Computed values

r2SCAN run on O6ScY3 (R-3) finished: modulus of rigidity (G) = 68 GPa, E = 179 GPa
r²SCAN+rVV10 run on As6Cs5F (P-6m2) finished: modulus of rigidity (G) = 9 GPa, E = 22 GPa
r2SCAN run on B4Ni4Ta3W (Pm) finished: modulus of rigidity (G) = 186 GPa, E = 462 GPa
r²SCAN+rVV10 run on In3Se4 (R-3m) finished: modulus of rigidity (G) = 20 GPa, E = 51 GPa
r2SCAN run on TeO2 (P42/mnm) finished: modulus of rigidity (G) = 50 GPa, E = 135 GPa [experimental value: TeO2 (P41212): Young's modulus 45 GPa; TeO2 (tetragonal, P41212): shear modulus 20.15 GPa (298 K, Hill average from single-crystal constants, ultrasonic pulse)]
r²SCAN+rVV10 run on Au8Hg3O16Zn (C2) finished: modulus of rigidity (G) = 42 GPa, E = 113 GPa
r2SCAN run on HfN2Sc (I4_1/amd) finished: modulus of rigidity (G) = 190 GPa, E = 454 GPa
r²SCAN+rVV10 run on NaBeP (P63/mmc) finished: modulus of rigidity (G) = 45 GPa, E = 106 GPa